Relaxed structures from a DFT study of interstitial Mn inside the layer in free-standing monolayer 2H-MoSe2

They can include metastable forms and reference structures, such as a clean host or a free molecule. Learned potentials proposed many of the starting structures, and made any amorphous part.

A slab (MnMo36Se72, charge -2, net moment 5 μB), relaxed in HSE06:
109
Lattice="19.6876 0 0 -9.8438 17.05 0 0 0 19" pbc="T T F"
Se -1.641 5.005 7.745
Se -7.97 15.965 7.745
Se 4.687 15.965 7.745
Se 0.103 1.952 7.787
Se 16.301 1.952 7.787
Se 8.203 15.98 7.787
Se 3.337 1.865 7.887
Se 6.582 1.887 7.914
Se 9.823 1.887 7.914
Se 13.068 1.865 7.887
Se 4.925 4.736 7.917
Se 8.202 4.735 7.924
Se 11.479 4.736 7.917
Se 1.644 4.797 7.887
Se 14.76 4.797 7.887
Se 3.286 7.596 7.914
Se 6.563 7.575 7.924
Se 9.842 7.575 7.924
Se 13.119 7.596 7.914
Se -3.295 7.673 7.9
Se 0.012 7.673 7.9
Se -4.908 10.426 7.916
Se -1.642 10.449 7.914
Se 1.625 10.426 7.916
Se 4.906 10.402 7.914
Se 8.202 10.412 7.917
Se 11.498 10.402 7.914
Se -6.485 13.199 7.9
Se -3.254 13.243 7.914
Se -0.029 13.243 7.914
Se 3.202 13.199 7.9
Se 6.51 13.224 7.887
Se 9.895 13.223 7.887
Se -4.832 16.063 7.9
Se -1.642 16.083 7.916
Se 1.549 16.063 7.9
Mn 18.046 0.945 9.03
Mo -1.642 3.272 9.446
Mo -9.47 16.831 9.446
Mo 6.187 16.831 9.446
Mo 1.7 2.874 9.494
Mo 14.704 2.874 9.494
Mo -3.247 5.787 9.528
Mo -0.036 5.787 9.528
Mo 8.203 14.136 9.494
Mo -8.095 14.183 9.528
Mo 4.812 14.183 9.528
Mo -6.489 16.965 9.528
Mo 3.206 16.965 9.528
Mo 4.942 2.827 9.552
Mo 8.202 2.838 9.571
Mo 11.462 2.827 9.552
Mo 3.281 5.705 9.552
Mo 6.561 5.681 9.569
Mo 9.843 5.681 9.569
Mo 13.124 5.705 9.552
Mo 4.92 8.523 9.571
Mo 8.202 8.523 9.569
Mo 11.485 8.523 9.571
Mo -4.932 8.554 9.569
Mo -1.642 8.581 9.565
Mo 1.649 8.554 9.569
Mo -6.54 11.341 9.569
Mo 3.257 11.341 9.569
Mo -3.272 11.37 9.578
Mo -0.011 11.37 9.578
Mo 6.541 11.352 9.552
Mo 9.864 11.352 9.552
Mo -4.872 14.177 9.565
Mo -1.642 14.195 9.578
Mo 1.589 14.177 9.565
Mo -3.25 17.04 9.569
Mo -0.033 17.04 9.569
Se -0.027 1.877 10.981
Se 16.431 1.877 10.981
Se 8.202 16.131 10.981
Se 3.275 1.866 11.165
Se 6.563 1.891 11.218
Se 9.842 1.891 11.218
Se 13.129 1.866 11.165
Se 1.615 4.743 11.165
Se 4.907 4.726 11.201
Se 8.202 4.735 11.219
Se 11.497 4.726 11.201
Se 14.79 4.743 11.165
Se -3.288 7.63 11.212
Se 0.005 7.63 11.212
Se 3.28 7.577 11.218
Se 6.563 7.575 11.219
Se 9.842 7.575 11.219
Se 13.124 7.577 11.218
Se -4.915 10.421 11.232
Se -1.642 10.436 11.237
Se 1.632 10.421 11.232
Se 4.919 10.416 11.218
Se 8.202 10.433 11.201
Se 11.485 10.416 11.218
Se -6.52 13.226 11.212
Se -3.266 13.25 11.237
Se -0.017 13.25 11.237
Se 3.237 13.226 11.212
Se 6.542 13.276 11.165
Se 9.863 13.276 11.165
Se -4.873 16.079 11.212
Se -1.642 16.092 11.232
Se 1.59 16.079 11.212
Se -1.641 4.902 11.255
Se -8.059 16.016 11.255
Se 4.776 16.016 11.255

A slab (MnMo36Se72, charge -2, net moment 3 μB), relaxed in HSE06:
109
Lattice="19.6876 0 0 -9.8438 17.05 0 0 0 19" pbc="T T F"
Se 0.147 1.987 7.72
Se 16.271 1.957 7.772
Se -1.655 5.016 7.771
Se -7.969 15.95 7.772
Se 4.697 15.973 7.771
Se 8.19 15.953 7.772
Se 3.345 1.866 7.914
Se 13.059 1.88 7.909
Se 1.65 4.81 7.912
Se 14.755 4.808 7.92
Se -3.295 7.684 7.938
Se 0.012 7.678 7.939
Se -6.477 13.195 7.939
Se 3.214 13.205 7.935
Se 6.517 13.211 7.91
Se 9.901 13.215 7.921
Se -4.83 16.063 7.94
Se 1.559 16.072 7.935
Se 6.585 1.888 7.953
Se 9.822 1.892 7.953
Se 4.926 4.739 7.957
Se 8.201 4.738 7.966
Se 11.476 4.745 7.955
Se 3.288 7.602 7.953
Se 6.563 7.575 7.966
Se 9.843 7.577 7.968
Se 13.12 7.602 7.958
Se -4.903 10.43 7.961
Se 1.63 10.432 7.956
Se 4.909 10.402 7.953
Se 8.206 10.407 7.956
Se 11.503 10.403 7.959
Se -1.636 10.456 7.957
Se -3.248 13.247 7.957
Se -0.02 13.25 7.956
Se -1.636 16.087 7.956
Mn 18.097 0.974 8.883
Mo 6.235 16.861 9.433
Mo 1.721 2.893 9.517
Mo 14.707 2.87 9.513
Mo -1.685 3.267 9.456
Mo 8.198 14.142 9.514
Mo -9.498 16.795 9.458
Mo 4.943 2.825 9.589
Mo 8.204 2.84 9.613
Mo 11.464 2.835 9.588
Mo 3.278 5.711 9.589
Mo 6.56 5.682 9.612
Mo 9.842 5.683 9.613
Mo 13.123 5.707 9.592
Mo -3.254 5.795 9.562
Mo -0.038 5.781 9.556
Mo 4.922 8.527 9.613
Mo 8.202 8.523 9.613
Mo 11.486 8.525 9.616
Mo -4.928 8.559 9.613
Mo -1.64 8.584 9.606
Mo 1.651 8.559 9.609
Mo -6.536 11.343 9.614
Mo 3.266 11.348 9.607
Mo -3.266 11.375 9.622
Mo -0.002 11.377 9.62
Mo 6.546 11.352 9.588
Mo 9.863 11.352 9.592
Mo -8.092 14.175 9.562
Mo -4.87 14.179 9.606
Mo -1.633 14.201 9.62
Mo 1.606 14.188 9.601
Mo 4.84 14.186 9.551
Mo -6.499 16.966 9.557
Mo -3.247 17.042 9.609
Mo -0.024 17.046 9.607
Mo 3.221 16.99 9.551
Se -0.044 1.868 10.96
Se 16.436 1.872 10.986
Se 8.198 16.138 10.988
Se 3.267 1.864 11.196
Se 13.139 1.878 11.194
Se 1.609 4.743 11.198
Se 4.902 4.725 11.239
Se 11.498 4.728 11.242
Se 14.792 4.737 11.195
Se 0.006 7.623 11.246
Se 8.203 10.434 11.243
Se 3.26 13.243 11.243
Se 6.555 13.281 11.195
Se 9.857 13.282 11.196
Se -4.88 16.085 11.247
Se 1.615 16.093 11.242
Se 6.562 1.892 11.258
Se 9.847 1.895 11.257
Se 8.201 4.736 11.262
Se -1.645 4.886 11.278
Se -3.285 7.63 11.254
Se 3.28 7.58 11.258
Se 6.561 7.575 11.262
Se 9.842 7.576 11.263
Se 13.127 7.577 11.26
Se -4.91 10.425 11.277
Se -1.634 10.439 11.279
Se 1.64 10.428 11.272
Se 4.924 10.422 11.257
Se 11.486 10.421 11.261
Se -6.519 13.231 11.255
Se -3.26 13.257 11.279
Se -0.002 13.26 11.275
Se -8.074 16.022 11.28
Se 4.82 16.044 11.255
Se -1.634 16.098 11.272

A slab (MnMo36Se72, charge -2, net moment 1 μB), relaxed in HSE06:
109
Lattice="19.6876 0 0 -9.8438 17.05 0 0 0 19" pbc="T T F"
Se 7.784 15.756 7.526
Se 16.292 1.947 7.808
Se 0.219 2.118 7.818
Se 4.625 15.962 7.833
Se -1.62 4.953 7.874
Se 13.048 1.877 7.984
Se 11.461 4.739 8.047
Se 14.744 4.79 7.972
Se 13.115 7.598 8.035
Se -3.286 7.652 8.019
Se -4.908 10.434 8.044
Se 8.194 10.397 8.046
Se 11.497 10.41 8.032
Se 6.451 13.139 7.97
Se 3.177 13.184 8.029
Se 9.894 13.237 7.964
Se -8.01 16.068 7.963
Se 1.531 16.066 8.042
Se 3.36 1.88 8.124
Se 6.58 1.894 8.119
Se 9.809 1.886 8.077
Se 4.939 4.737 8.12
Se 8.194 4.734 8.103
Se 1.702 4.825 8.055
Se 3.294 7.598 8.097
Se 6.556 7.569 8.1
Se 9.834 7.572 8.066
Se 0.021 7.651 8.051
Se -1.641 10.443 8.063
Se 1.618 10.414 8.079
Se 4.886 10.381 8.068
Se -6.505 13.248 8.051
Se -0.038 13.243 8.075
Se -3.263 13.257 8.077
Se -4.833 16.088 8.081
Se -1.649 16.09 8.094
Mn 18.228 0.724 8.505
Mo 6.254 16.873 9.393
Mo -1.621 3.107 9.478
Mo 8.159 14.148 9.491
Mo 14.735 2.852 9.561
Mo -3.271 5.733 9.62
Mo 4.824 14.173 9.612
Mo 3.207 17.001 9.633
Mo 0.448 0.009 9.711
Mo 11.476 2.833 9.685
Mo 1.72 2.949 9.706
Mo 9.851 5.687 9.723
Mo 13.127 5.694 9.664
Mo -0.014 5.754 9.667
Mo -4.929 8.544 9.686
Mo 1.642 8.547 9.738
Mo 4.923 8.534 9.75
Mo 8.208 8.528 9.721
Mo 11.483 8.53 9.697
Mo -1.644 8.555 9.7
Mo 3.254 11.344 9.723
Mo 6.532 11.341 9.686
Mo -6.551 11.351 9.69
Mo -3.28 11.365 9.721
Mo -0.014 11.364 9.735
Mo 9.854 11.376 9.658
Mo -8.166 14.211 9.656
Mo -4.879 14.198 9.732
Mo -1.642 14.195 9.746
Mo 1.597 14.184 9.711
Mo -0.022 17.041 9.734
Mo 4.962 2.844 9.773
Mo 8.217 2.843 9.757
Mo 3.299 5.727 9.751
Mo 6.572 5.691 9.761
Mo -6.453 16.968 9.751
Mo -3.242 17.039 9.765
Se 8.217 16.186 10.922
Se 16.465 1.813 11.005
Se -0.028 1.989 11.2
Se 6.567 13.311 11.237
Se 9.783 13.322 11.239
Se 13.174 1.88 11.267
Se 11.52 4.729 11.337
Se 14.796 4.699 11.256
Se -1.662 4.778 11.3
Se -3.295 7.573 11.319
Se 13.13 7.57 11.332
Se 11.473 10.438 11.333
Se 8.215 10.455 11.333
Se -6.571 13.239 11.331
Se 3.268 13.255 11.342
Se 4.873 16.066 11.273
Se 3.284 1.88 11.375
Se 6.592 1.892 11.421
Se 9.878 1.895 11.38
Se 4.926 4.75 11.411
Se 8.229 4.747 11.397
Se 1.622 4.794 11.366
Se -0.019 7.595 11.359
Se 3.281 7.605 11.405
Se 6.58 7.598 11.395
Se 9.859 7.589 11.365
Se -4.932 10.411 11.355
Se -1.654 10.413 11.377
Se 1.627 10.425 11.393
Se 4.923 10.44 11.38
Se -3.277 13.236 11.393
Se -0.005 13.249 11.392
Se -4.85 16.064 11.423
Se -1.617 16.086 11.409
Se 1.636 16.092 11.352
Se -8.057 16.001 11.474

A slab (MnMo36Se72, net moment 5 μB), relaxed in r2SCAN+rVV10:
109
Lattice="19.822 0 0 -9.911 17.1663 0 0 0 19" pbc="T T F"
Se 0 1.885 7.042
Se 3.307 1.908 6.984
Se 6.605 1.908 6.967
Se 9.912 1.907 6.954
Se 13.218 1.907 6.968
Se 16.518 1.907 6.987
Se -1.652 4.752 6.987
Se 1.652 4.752 6.986
Se 4.956 4.766 6.966
Se 8.259 4.768 6.952
Se 11.564 4.768 6.952
Se 14.868 4.765 6.967
Se -3.303 7.626 6.96
Se 0 7.621 6.964
Se 3.303 7.626 6.959
Se 6.608 7.629 6.954
Se 9.911 7.63 6.952
Se 13.214 7.629 6.955
Se -4.957 10.492 6.96
Se -1.653 10.489 6.957
Se 1.653 10.49 6.956
Se 4.957 10.492 6.959
Se 8.261 10.493 6.967
Se 11.561 10.493 6.967
Se -6.621 13.359 6.987
Se -3.311 13.355 6.965
Se 0 13.352 6.956
Se 3.311 13.355 6.965
Se 6.62 13.359 6.986
Se 9.911 13.351 6.987
Se -8.278 16.224 7.043
Se -4.969 16.22 6.987
Se -1.655 16.213 6.96
Se 1.654 16.212 6.959
Se 4.968 16.22 6.987
Se 8.278 16.223 7.043
Mo 6.615 0.001 8.625
Mo 9.911 0.002 8.613
Mo 13.206 0 8.626
Mo 4.961 2.865 8.633
Mo 8.264 2.864 8.613
Mo 11.559 2.864 8.613
Mo 14.862 2.864 8.634
Mo -3.308 5.728 8.625
Mo -0.001 5.725 8.636
Mo 3.309 5.728 8.624
Mo 6.613 5.725 8.612
Mo 9.911 5.722 8.608
Mo 13.21 5.724 8.613
Mo -1.651 8.584 8.616
Mo 1.651 8.584 8.616
Mo 4.958 8.581 8.613
Mo 8.26 8.578 8.613
Mo 11.562 8.578 8.613
Mo 14.865 8.582 8.613
Mo -6.604 11.437 8.625
Mo -3.303 11.444 8.616
Mo 0 11.444 8.612
Mo 3.303 11.444 8.616
Mo 6.604 11.436 8.625
Mo 9.911 11.438 8.634
Mo -4.953 14.303 8.637
Mo -1.651 14.304 8.616
Mo 1.651 14.304 8.616
Mo 4.953 14.304 8.636
Mo -0.001 0 8.727
Mo 3.323 0.034 8.66
Mo 16.498 0.03 8.661
Mo 1.691 2.86 8.659
Mo 18.134 2.861 8.662
Mo 8.276 14.272 8.661
Mo 11.545 14.274 8.661
Se 3.343 1.929 10.326
Se 6.626 1.912 10.279
Se 9.911 1.909 10.27
Se 13.197 1.911 10.28
Se 16.482 1.928 10.325
Se 0.002 1.98 10.349
Se -1.664 4.793 10.294
Se 1.665 4.792 10.293
Se 4.969 4.782 10.279
Se 8.264 4.771 10.268
Se 11.558 4.771 10.269
Se 14.854 4.782 10.28
Se -3.307 7.638 10.275
Se 0 7.641 10.279
Se 3.307 7.637 10.274
Se 6.61 7.628 10.27
Se 9.911 7.623 10.268
Se 13.213 7.628 10.27
Se -4.95 10.483 10.275
Se -1.65 10.491 10.271
Se 1.65 10.491 10.271
Se 4.949 10.483 10.275
Se 8.254 10.473 10.279
Se 11.568 10.473 10.28
Se -6.593 13.328 10.295
Se -3.293 13.345 10.279
Se 0 13.349 10.271
Se 3.294 13.345 10.279
Se 6.592 13.327 10.295
Se 9.911 13.309 10.324
Se -8.198 16.177 10.349
Se -4.928 16.211 10.294
Se -1.644 16.211 10.275
Se 1.642 16.21 10.275
Se 4.927 16.211 10.295
Se 8.196 16.176 10.348
Mn 19.817 0.001 12.048

A slab (MnMo36Se72, net moment 5 μB), relaxed in HSE06:
109
Lattice="19.6876 0 0 -9.8438 17.05 0 0 0 19" pbc="T T F"
Se 9.844 1.893 6.846
Se 8.203 4.736 6.845
Se 11.484 4.736 6.845
Se -3.28 7.576 6.85
Se 3.28 7.577 6.85
Se 6.562 7.578 6.846
Se 9.844 7.578 6.845
Se 13.126 7.578 6.846
Se -4.922 10.42 6.85
Se -1.641 10.419 6.849
Se 1.641 10.419 6.849
Se 4.922 10.42 6.85
Se 0 13.261 6.849
Se -1.642 16.102 6.85
Se 1.642 16.102 6.85
Se 0 1.879 6.901
Se 3.285 1.896 6.867
Se 6.562 1.894 6.853
Se 13.125 1.894 6.853
Se 16.403 1.896 6.867
Se -1.642 4.725 6.867
Se 1.642 4.725 6.867
Se 4.921 4.735 6.853
Se 14.766 4.735 6.853
Se 0 7.571 6.855
Se 8.203 10.419 6.853
Se 11.484 10.419 6.854
Se -6.573 13.265 6.867
Se -3.287 13.264 6.855
Se 3.287 13.264 6.855
Se 6.572 13.265 6.867
Se 9.844 13.257 6.867
Se -8.216 16.11 6.902
Se -4.931 16.109 6.867
Se 4.93 16.108 6.867
Se 8.215 16.109 6.901
Mo 3.299 0.026 8.527
Mo 6.568 -0.001 8.505
Mo 9.844 0 8.498
Mo 13.119 -0.001 8.505
Mo 16.389 0.025 8.527
Mo 1.672 2.844 8.527
Mo 4.93 2.846 8.51
Mo 8.207 2.843 8.497
Mo 11.481 2.843 8.497
Mo 14.758 2.846 8.51
Mo 18.016 2.843 8.527
Mo -3.284 5.688 8.505
Mo 0 5.682 8.513
Mo 3.284 5.688 8.505
Mo 6.566 5.685 8.497
Mo 9.844 5.683 8.494
Mo 13.122 5.685 8.497
Mo -4.922 8.524 8.498
Mo -1.641 8.525 8.501
Mo 1.641 8.525 8.501
Mo 4.922 8.524 8.498
Mo 8.203 8.521 8.497
Mo 11.485 8.521 8.497
Mo -6.56 11.361 8.505
Mo -3.281 11.366 8.501
Mo 0 11.366 8.499
Mo 3.281 11.366 8.501
Mo 6.559 11.361 8.505
Mo 9.844 11.357 8.51
Mo -4.923 14.208 8.513
Mo -1.64 14.208 8.501
Mo 1.64 14.208 8.501
Mo 4.923 14.208 8.513
Mo 8.216 14.18 8.527
Mo 11.47 14.18 8.527
Mo -0.001 -0.001 8.569
Se 9.844 1.895 10.148
Se 8.206 4.738 10.146
Se 11.481 4.737 10.146
Se 6.563 7.577 10.148
Se 9.844 7.574 10.146
Se 13.124 7.577 10.148
Se -1.64 10.42 10.15
Se 1.639 10.42 10.15
Se 0 13.259 10.15
Se 0 1.933 10.205
Se 3.313 1.913 10.185
Se 6.575 1.897 10.153
Se 13.112 1.897 10.153
Se 16.375 1.912 10.185
Se 4.931 4.746 10.153
Se 14.756 4.745 10.153
Se -1.65 4.751 10.163
Se 1.65 4.751 10.163
Se -3.283 7.583 10.152
Se 0 7.583 10.154
Se 3.283 7.583 10.152
Se -4.918 10.414 10.152
Se 4.918 10.414 10.152
Se 8.199 10.406 10.153
Se 11.488 10.406 10.153
Se -6.554 13.245 10.163
Se 6.553 13.245 10.163
Se 9.844 13.224 10.185
Se -3.276 13.258 10.154
Se 3.276 13.258 10.154
Se -8.169 16.083 10.205
Se -4.904 16.103 10.163
Se -1.635 16.101 10.152
Se 1.634 16.101 10.152
Se 4.904 16.103 10.163
Se 8.169 16.082 10.205
Mn -0.001 -0.001 12.155

A slab (MnMo36Se72, charge +1, net moment 2 μB), relaxed in HSE06:
109
Lattice="19.6876 0 0 -9.8438 17.05 0 0 0 19" pbc="T T F"
Se -1.64 4.93 7.745
Se -8.035 16.006 7.746
Se 4.754 16.006 7.746
Se 6.577 1.897 7.846
Se 9.83 1.897 7.846
Se 8.203 4.741 7.848
Se -3.298 7.631 7.848
Se 0.017 7.631 7.848
Se 3.291 7.589 7.846
Se 6.567 7.575 7.848
Se 9.84 7.575 7.848
Se 13.116 7.589 7.846
Se -4.915 10.423 7.842
Se -1.64 10.433 7.845
Se 1.635 10.423 7.842
Se 4.918 10.406 7.846
Se 11.489 10.406 7.846
Se -6.525 13.22 7.848
Se 3.244 13.22 7.848
Se -3.269 13.254 7.845
Se -0.011 13.254 7.845
Se -4.867 16.091 7.848
Se -1.64 16.095 7.842
Se 1.587 16.091 7.848
Se 0.033 1.913 7.892
Se 3.313 1.892 7.852
Se 13.094 1.892 7.852
Se 16.374 1.913 7.892
Se 4.931 4.741 7.854
Se 11.476 4.741 7.854
Se 1.654 4.765 7.852
Se 14.753 4.765 7.852
Se 8.203 10.409 7.854
Se 6.545 13.235 7.852
Se 9.862 13.235 7.852
Se 8.203 16.065 7.892
Mo 6.59 0.001 9.502
Mo 9.817 0.001 9.502
Mn 18.047 0.947 9.493
Mo 4.942 2.837 9.501
Mo 8.203 2.849 9.502
Mo 11.465 2.837 9.501
Mo 1.704 2.878 9.5
Mo 14.703 2.878 9.5
Mo -1.64 3.252 9.499
Mo -3.282 5.744 9.501
Mo 0.001 5.744 9.5
Mo 3.287 5.703 9.501
Mo 6.569 5.686 9.502
Mo 9.838 5.687 9.502
Mo 13.12 5.703 9.501
Mo -4.937 8.548 9.502
Mo 1.656 8.548 9.502
Mo 4.928 8.521 9.502
Mo 8.203 8.518 9.502
Mo 11.479 8.521 9.502
Mo -1.64 8.554 9.501
Mo -6.55 11.342 9.502
Mo 3.269 11.342 9.502
Mo -3.278 11.368 9.502
Mo -0.003 11.368 9.502
Mo 6.549 11.352 9.501
Mo 9.858 11.352 9.501
Mo 8.204 14.135 9.5
Mo -8.151 14.177 9.501
Mo -4.897 14.194 9.501
Mo -1.64 14.205 9.502
Mo 1.616 14.194 9.501
Mo 4.87 14.177 9.5
Mo -9.488 16.844 9.499
Mo 6.207 16.844 9.499
Mo -6.51 17.02 9.501
Mo 3.229 17.02 9.5
Se 0.031 1.912 11.104
Se 3.311 1.892 11.149
Se 13.095 1.892 11.149
Se 16.377 1.912 11.103
Se 4.93 4.741 11.149
Se 11.477 4.741 11.149
Se 1.654 4.763 11.149
Se 14.753 4.763 11.149
Se 8.203 10.41 11.149
Se 6.546 13.236 11.149
Se 9.862 13.236 11.149
Se 8.203 16.068 11.104
Se 6.577 1.897 11.157
Se 9.83 1.897 11.157
Se 8.203 4.741 11.156
Se -3.298 7.63 11.154
Se 0.017 7.63 11.154
Se 3.291 7.588 11.157
Se 6.567 7.575 11.156
Se 9.84 7.575 11.156
Se 13.116 7.588 11.157
Se -4.916 10.423 11.161
Se -1.64 10.433 11.159
Se 1.635 10.423 11.161
Se 4.918 10.406 11.157
Se 11.489 10.406 11.157
Se -6.526 13.22 11.154
Se 3.245 13.22 11.154
Se -3.27 13.254 11.159
Se -0.011 13.254 11.159
Se -4.868 16.091 11.154
Se -1.64 16.096 11.161
Se 1.588 16.091 11.154
Se -1.64 4.928 11.254
Se -8.037 16.007 11.255
Se 4.756 16.007 11.254

A slab (MnMo36Se72, net moment 1 μB), relaxed in HSE06:
109
Lattice="19.6876 0 0 -9.8438 17.05 0 0 0 19" pbc="T T F"
Se 0.43 1.68 7.558
Se -7.92 15.892 7.761
Se 4.746 16.028 7.815
Se 8.211 16.009 7.787
Se 3.426 1.855 7.892
Se 16.219 1.991 7.854
Se 1.624 4.779 7.9
Se -1.721 4.932 7.906
Se 3.244 13.226 7.944
Se 6.541 13.218 7.905
Se 9.895 13.197 7.913
Se -4.795 16.051 7.943
Se 6.615 1.885 7.971
Se 9.83 1.901 7.997
Se 13.055 1.925 7.986
Se 4.935 4.738 7.959
Se 8.205 4.739 7.998
Se 11.462 4.757 8.02
Se 14.721 4.824 8.027
Se -0.012 7.625 7.979
Se 3.28 7.588 7.951
Se 6.565 7.571 7.974
Se 9.84 7.574 8.004
Se 13.107 7.599 8.025
Se -3.32 7.657 8.007
Se -4.904 10.416 8.002
Se -1.638 10.431 7.993
Se 1.63 10.423 7.96
Se 4.913 10.399 7.951
Se 8.207 10.395 7.964
Se 11.504 10.391 7.988
Se -6.473 13.173 7.959
Se -3.237 13.235 7.984
Se -0.001 13.252 7.976
Se -1.609 16.088 7.982
Se 1.592 16.1 7.97
Mn 18.196 1.153 8.821
Mo 1.723 2.834 9.439
Mo -9.461 16.822 9.381
Mo 8.221 14.158 9.51
Mo 6.297 16.924 9.471
Mo -6.47 16.977 9.541
Mo 9.837 0.001 9.644
Mo 4.959 2.824 9.597
Mo 8.201 2.843 9.65
Mo 14.673 2.895 9.635
Mo -0.03 5.714 9.602
Mo 3.261 5.684 9.583
Mo 6.552 5.685 9.629
Mo 1.652 8.543 9.613
Mo 4.918 8.517 9.613
Mo 8.191 8.523 9.634
Mo -6.541 11.34 9.647
Mo 0.011 11.37 9.635
Mo 3.278 11.35 9.606
Mo 6.552 11.36 9.589
Mo 9.855 11.356 9.607
Mo -8.124 14.146 9.565
Mo -4.87 14.18 9.623
Mo -1.619 14.2 9.642
Mo 1.635 14.2 9.617
Mo 4.897 14.198 9.557
Mo -3.234 17.04 9.629
Mo 3.248 17.031 9.599
Mo 11.445 2.846 9.658
Mo -1.88 3.295 9.69
Mo 9.822 5.692 9.663
Mo 13.09 5.718 9.681
Mo -3.322 5.808 9.681
Mo 11.466 8.532 9.664
Mo -4.941 8.566 9.678
Mo -1.65 8.559 9.653
Mo -3.265 11.369 9.656
Se -0.062 1.863 10.887
Se 8.258 16.173 10.969
Se 16.33 1.836 11.159
Se 3.262 1.866 11.169
Se 1.622 4.662 11.182
Se 4.891 4.725 11.248
Se 3.296 13.248 11.243
Se 6.584 13.287 11.198
Se 9.844 13.282 11.209
Se -8.082 16.036 11.243
Se 6.557 1.887 11.286
Se 9.824 1.89 11.31
Se 13.091 1.883 11.282
Se 8.172 4.741 11.301
Se 11.45 4.741 11.32
Se 14.733 4.767 11.314
Se 0.028 7.596 11.263
Se 3.276 7.559 11.256
Se 6.544 7.578 11.279
Se 9.813 7.59 11.308
Se 13.097 7.609 11.331
Se -3.301 7.67 11.339
Se -4.915 10.447 11.324
Se -1.617 10.438 11.306
Se 1.657 10.419 11.276
Se 4.926 10.418 11.256
Se 8.191 10.437 11.258
Se 11.469 10.436 11.296
Se -6.53 13.241 11.27
Se -3.254 13.261 11.301
Se 0.023 13.258 11.289
Se -4.879 16.089 11.258
Se -1.624 16.093 11.299
Se 1.638 16.092 11.275
Se 4.871 16.051 11.269
Se -1.649 4.961 11.442

A slab (MnMo36Se72, net moment 3 μB), relaxed in HSE06:
109
Lattice="19.6876 0 0 -9.8438 17.05 0 0 0 19" pbc="T T F"
Se 0.109 1.955 7.783
Se 16.305 1.955 7.783
Se -1.637 4.977 7.756
Se -7.99 15.982 7.756
Se 4.717 15.982 7.756
Se 8.207 15.982 7.783
Se 3.343 1.886 7.875
Se 6.588 1.894 7.904
Se 9.826 1.894 7.904
Se 13.071 1.886 7.875
Se 4.939 4.744 7.907
Se 8.207 4.74 7.912
Se 11.475 4.744 7.907
Se 1.666 4.79 7.875
Se 14.748 4.79 7.876
Se 3.295 7.596 7.904
Se 6.57 7.576 7.912
Se 9.844 7.576 7.912
Se 13.119 7.597 7.904
Se -3.295 7.653 7.894
Se 0.022 7.653 7.894
Se -4.908 10.425 7.905
Se -1.637 10.441 7.907
Se 1.634 10.425 7.905
Se 4.915 10.401 7.904
Se 8.207 10.404 7.907
Se 11.5 10.401 7.904
Se -6.502 13.208 7.894
Se -3.258 13.25 7.907
Se -0.015 13.25 7.907
Se 3.229 13.208 7.894
Se 6.531 13.215 7.875
Se 9.884 13.215 7.875
Se -4.844 16.08 7.894
Se -1.637 16.091 7.905
Se 1.57 16.08 7.894
Mn 18.051 0.947 9.09
Mo -1.637 3.228 9.447
Mo -9.505 16.856 9.447
Mo 6.231 16.857 9.446
Mo 4.946 2.835 9.546
Mo 11.469 2.835 9.546
Mo 1.706 2.877 9.491
Mo 14.708 2.877 9.491
Mo 3.289 5.704 9.546
Mo 13.125 5.704 9.547
Mo -3.272 5.755 9.522
Mo -0.001 5.755 9.522
Mo 6.551 11.353 9.546
Mo 9.863 11.353 9.546
Mo 8.207 14.137 9.491
Mo -8.135 14.177 9.522
Mo 4.861 14.177 9.522
Mo -6.499 17.01 9.522
Mo 3.226 17.01 9.522
Mo 8.207 2.846 9.563
Mo 6.571 5.686 9.563
Mo 9.844 5.686 9.563
Mo -4.93 8.55 9.56
Mo 1.657 8.55 9.56
Mo 4.93 8.523 9.563
Mo 8.207 8.52 9.563
Mo 11.484 8.523 9.563
Mo -1.637 8.56 9.556
Mo -6.543 11.343 9.56
Mo 3.27 11.344 9.56
Mo -3.273 11.369 9.567
Mo -0.001 11.369 9.567
Mo -4.888 14.191 9.556
Mo -1.637 14.203 9.567
Mo 1.614 14.191 9.556
Mo -3.25 17.048 9.56
Mo -0.024 17.048 9.56
Se -0.007 1.888 11.005
Se 16.421 1.888 11.005
Se 8.207 16.115 11.005
Se 3.285 1.888 11.168
Se 6.571 1.897 11.212
Se 9.843 1.897 11.212
Se 13.129 1.888 11.168
Se 1.639 4.739 11.168
Se 4.922 4.734 11.199
Se 8.207 4.739 11.216
Se 11.492 4.734 11.199
Se 14.775 4.739 11.168
Se -1.637 4.879 11.244
Se -3.288 7.614 11.201
Se 0.014 7.614 11.201
Se 3.289 7.58 11.212
Se 6.569 7.576 11.216
Se 9.845 7.576 11.216
Se 13.125 7.58 11.212
Se -4.913 10.422 11.223
Se -1.637 10.429 11.222
Se 1.64 10.422 11.223
Se 4.926 10.415 11.212
Se 8.207 10.424 11.199
Se 11.488 10.415 11.212
Se -6.532 13.234 11.201
Se 3.259 13.234 11.201
Se -3.269 13.256 11.222
Se -0.004 13.256 11.222
Se 6.561 13.264 11.168
Se 9.853 13.264 11.168
Se -8.075 16.031 11.244
Se 4.802 16.031 11.244
Se -4.882 16.094 11.201
Se -1.637 16.097 11.223
Se 1.608 16.094 11.201
